Computed values

crystal & system & functional & remark & result \\
\hline
gas-phase reaction SiH3Ph → SiH3 + Ph & - & a collision-limit estimate on ωB97M(2)//PBE0-D3(BJ) & not checked against measurements & upper bound on log10(k∞/s⁻¹) at 200 °C -27.4; upper bound on log10(k∞/s⁻¹) at 300 °C -19.4; upper bound on log10(k∞/s⁻¹) at 400 °C -13.8 \\
gas-phase reaction Re(CF3)(CO)5 → Re(CF3)(CO)4 + CO & - & a collision-limit estimate on ωB97M-V//PBE0-D3(BJ) & not checked against measurements & upper bound on log10(k∞/s⁻¹) at 200 °C -0.1; upper bound on log10(k∞/s⁻¹) at 300 °C 3.1; upper bound on log10(k∞/s⁻¹) at 400 °C 5.3 \\
gas-phase reaction CrBr4 → CrBr3 + Br & - & a collision-limit estimate on CCSD(T)//PBE0-D3(BJ) & not checked against measurements; the program warned about an electronic state & upper bound on log10(k∞/s⁻¹) at 200 °C -2.8; upper bound on log10(k∞/s⁻¹) at 300 °C 0.7; upper bound on log10(k∞/s⁻¹) at 400 °C 3.2 \\
the gas-phase reaction In(allyl)Cl2 → InCl2 + allyl & - & a collision-limit estimate on CCSD(T)//PBE0-D3(BJ) & not checked against measurements; the program warned about an electronic state & upper bound on log10(k∞/s⁻¹) at 300 °C 0.3 \\
gas-phase reaction FeCp2 → FeCp + Cp & - & a collision-limit estimate on r²SCAN-D4//PBE0-D3(BJ) & not checked against measurements; a ground state's spin is unsure & upper bound on log10(k∞/s⁻¹) at 200 °C -26.7 \\
gas-phase reaction V(SiH3)Cl3 → VCl3 + SiH3 & - & a collision-limit estimate on ωB97M-V//PBE0-D3(BJ) & not checked against measurements & upper bound on log10(k∞/s⁻¹) at 200 °C 3.7; upper bound on log10(k∞/s⁻¹) at 300 °C 6.2; upper bound on log10(k∞/s⁻¹) at 400 °C 8.0 \\
gas-phase reaction Ir(C5Me5)(chd) → Ir(chd) + C5Me5 & chd: 1,3-cyclohexadiene & a collision-limit estimate on r²SCAN-D4//PBE0-D3(BJ) & not checked against measurements & upper bound on log10(k∞/s⁻¹) at 200 °C -32.5; upper bound on log10(k∞/s⁻¹) at 300 °C -23.2; upper bound on log10(k∞/s⁻¹) at 400 °C -16.7 \\
gas-phase reaction YCl3(py) → YCl3 + pyridine & py: pyridine & a collision-limit estimate on CCSD(T)//PBE0-D3(BJ) & not checked against measurements & upper bound on log10(k∞/s⁻¹) at 200 °C 0.1 \\
gas-phase reaction Ti(CF3)(OMe)3 → Ti(OMe)3 + CF3 & - & a collision-limit estimate on ωB97M(2)//PBE0-D3(BJ) & not checked against measurements & upper bound on log10(k∞/s⁻¹) at 200 °C -8.8; upper bound on log10(k∞/s⁻¹) at 300 °C -3.8; upper bound on log10(k∞/s⁻¹) at 400 °C -0.3 \\
gas-phase reaction Sc(SiH3)Cl2 → ScCl2 + SiH3 & - & a collision-limit estimate on ωB97M-V//PBE0-D3(BJ) & not checked against measurements & upper bound on log10(k∞/s⁻¹) at 400 °C 0.0 \\
the gas-phase reaction [Zr(SiH3)4]2 → 2 Zr(SiH3)4 & - & a collision-limit estimate on ωB97M(2)//PBE0-D3(BJ) & not checked against measurements; a species has a lower, rearranged form & upper bound on log10(k∞/s⁻¹) at 200 °C -27.2; upper bound on log10(k∞/s⁻¹) at 300 °C -18.3; upper bound on log10(k∞/s⁻¹) at 400 °C -12.0 \\
gas-phase reaction RuH2(PF3)4 → RuH2(PF3)3 + PF3 & - & a collision-limit estimate on CCSD(T)//PBE0-D3(BJ) & not checked against measurements & upper bound on log10(k∞/s⁻¹) at 200 °C -1.7; upper bound on log10(k∞/s⁻¹) at 300 °C 2.0; upper bound on log10(k∞/s⁻¹) at 400 °C 4.6 \\
gas-phase reaction CuCp(NH3) → CuCp + NH3 & - & a collision-limit estimate on ωB97M(2)//PBE0-D3(BJ) & not checked against measurements & upper bound on log10(k∞/s⁻¹) at 200 °C -1.1; upper bound on log10(k∞/s⁻¹) at 300 °C 2.0; upper bound on log10(k∞/s⁻¹) at 400 °C 4.2 \\
gas-phase reaction BH3(py) → BH3 + pyridine & py: pyridine & a collision-limit estimate on ωB97M(2)//PBE0-D3(BJ) & not checked against measurements & upper bound on log10(k∞/s⁻¹) at 200 °C 2.4 \\
gas-phase reaction InMe2(Me-amd) → InMe2 + Me-amd & Me-amd: N,N'-dimethylacetamidinato & a collision-limit estimate on CCSD(T)//PBE0-D3(BJ) & not checked against measurements; the program warned about an electronic state & upper bound on log10(k∞/s⁻¹) at 200 °C -19.5; upper bound on log10(k∞/s⁻¹) at 300 °C -12.6; upper bound on log10(k∞/s⁻¹) at 400 °C -7.7 \\
gas-phase reaction Ti(hmds)(OMe)3 → Ti(OMe)3 + hmds & hmds: bis(trimethylsilyl)amido & a collision-limit estimate on ωB97M-V//PBE0-D3(BJ) & not checked against measurements; unsure, as CCSD(T) disagrees & upper bound on log10(k∞/s⁻¹) at 200 °C -17.9; upper bound on log10(k∞/s⁻¹) at 300 °C -10.9; upper bound on log10(k∞/s⁻¹) at 400 °C -6.0 \\
the gas-phase reaction TiCpCl3 → TiCl3 + Cp & - & a collision-limit estimate on r²SCAN-D4//PBE0-D3(BJ) & not checked against measurements & upper bound on log10(k∞/s⁻¹) at 200 °C -14.7; upper bound on log10(k∞/s⁻¹) at 300 °C -8.7; upper bound on log10(k∞/s⁻¹) at 400 °C -4.6 \\
gas-phase reaction ZrCl3(OAc) → ZrCl3 + OAc & - & a collision-limit estimate on CCSD(T)//PBE0-D3(BJ) & not checked against measurements; the program warned about an electronic state & upper bound on log10(k∞/s⁻¹) at 200 °C -38.6; upper bound on log10(k∞/s⁻¹) at 300 °C -28.6; upper bound on log10(k∞/s⁻¹) at 400 °C -21.6 \\
gas-phase reaction Ta(NMe2)5 → Ta(NMe2)4 + NMe2 & - & a collision-limit estimate on ωB97M(2)//PBE0-D3(BJ) & not checked against measurements & upper bound on log10(k∞/s⁻¹) at 400 °C -2.3 \\
gas-phase reaction Hf(SiH3)4 → Hf(SiH3)3 + SiH3 & - & a collision-limit estimate on CCSD(T)//PBE0-D3(BJ) & not checked against measurements & upper bound on log10(k∞/s⁻¹) at 400 °C -1.2 \\
gas-phase reaction LaCp2(iBu) → LaCp2 + iBu & - & a collision-limit estimate on CCSD(T)//PBE0-D3(BJ) & not checked against measurements; a large T1 diagnostic & upper bound on log10(k∞/s⁻¹) at 200 °C -9.6; upper bound on log10(k∞/s⁻¹) at 300 °C -4.3; upper bound on log10(k∞/s⁻¹) at 400 °C -0.6 \\
gas-phase reaction LaCp2(SiH3) → LaCp2 + SiH3 & - & a collision-limit estimate on ωB97M(2)//PBE0-D3(BJ) & not checked against measurements & upper bound on log10(k∞/s⁻¹) at 200 °C -9.5; upper bound on log10(k∞/s⁻¹) at 300 °C -4.7; upper bound on log10(k∞/s⁻¹) at 400 °C -1.3 \\
gas-phase reaction InH2(SiH3) → InH(SiH3) + H & - & a collision-limit estimate on CCSD(T)//PBE0-D3(BJ) & not checked against measurements & upper bound on log10(k∞/s⁻¹) at 200 °C -16.0; upper bound on log10(k∞/s⁻¹) at 300 °C -10.3; upper bound on log10(k∞/s⁻¹) at 400 °C -6.3 \\
gas-phase reaction [InMeCl2]2 → 2 InMeCl2 & - & a collision-limit estimate on ωB97M-V//PBE0-D3(BJ) & not checked against measurements & upper bound on log10(k∞/s⁻¹) at 200 °C 4.7; upper bound on log10(k∞/s⁻¹) at 300 °C 7.3; upper bound on log10(k∞/s⁻¹) at 400 °C 9.1 \\